Calculated properties

free-standing (001) slab of antipolar orthorhombic (Pbca) ZrO2 with 6 cation layers, Miller indices refer to a 10.1 × 5.3 × 5.1 Å cell, 2 O per 53 Å² cell on each surface replaced by 2 F each; r2SCAN+rVV10 (remark: not checked against measurements); mean bond length of F bound to 1 cation (at the surface): 1.92 Å; mean Bader charge of F bound to 1 cation (at the surface): -0.70 e; mean bond length of F bound to 2 cations (at the surface): 2.16 Å; mean Bader charge of F bound to 2 cations (at the surface): -0.76 e; mean bond length of O bound to 2 cations (at the surface): 1.98 Å; mean Bader charge of O bound to 2 cations (at the surface): -1.27 e
6-cation-layer free-standing (100) slab of α-PbO2-structured GeO2 (Pbcn), indices for (a, b, c) = (4.3, 5.3, 4.8) Å, 1 HF(ads) per 25 Å² on each side; r2SCAN+rVV10 (remark: not checked against measurements); mean bond length of F bound to 1 cation (at the surface): 1.76 Å; mean Bader charge of F bound to 1 cation (at the surface): -0.73 e; mean bond length of O bound to 2 cations (at the surface): 1.78 Å; mean Bader charge of O bound to 2 cations (at the surface): -1.18 e; mean bond length of O bound to 3 cations (at the surface): 1.89 Å; mean Bader charge of O bound to 3 cations (at the surface): -1.29 e